* zinc-blende AlAs [F-43m], Fe on Al's site, in its lowest form at each charge: r²SCAN (remark: not checked against measurements) transition level above valence band (0/-1) 0.99 eV, pressure coefficient of the transition level's height above the valence band (0/-1) 8 meV/GPa, pressure coefficient of the transition level's depth below the conduction band (0/-1) -27 meV/GPa
* 4H-SiC, fluorine-sulfur pair (F_{i}–S_{C}), ground-state configuration in each charge state: r²SCAN (remark: one charge would lose its carrier to a band; not checked against measurements) transition level above valence band (0/-1) 2.63 eV, pressure coefficient of the transition level's height above the valence band (0/-1) 4 meV/GPa, pressure coefficient of the transition level's depth below the conduction band (0/-1) -2 meV/GPa
* fluorinated α-phase Al2O3(0001) with 10.2 F per square nanometre, ligand transfer F* + BBr3 → Br* + BFBr2, which hands Br to a top Al atom (originally bonded to 2 O and 2 F), 1.37 nm² slab cell: HSE06-D3(BJ)//r2SCAN+rVV10 (remark: r2SCAN+rVV10 missed its lab check on barriers; no saddle was found; the starting site has a lower form) overall barrier (largest rise from any state to a later one, desorption included) 0.44 eV
* c-Si, germanium-gold pair (Ge_{Si}–Au_{Si}), total magnetic moment 2 μB for q = +1 and 3 μB for q = 0: DD-r2SCAN (remark: the spin is unsure; such values missed their lab check) relaxation energy (charge +1, from the geometry of charge 0) 0.08 eV, Huang Rhys factor (charge +1, from the geometry of charge 0) 4.0, effective phonon energy (charge +1, along the +1/0 configuration coordinate) 20 meV, relaxation energy (charge 0, from the geometry of charge +1) 0.09 eV, Huang Rhys factor (charge 0, from the geometry of charge +1) 4.3, effective phonon energy (charge 0, along the +1/0 configuration coordinate) 20 meV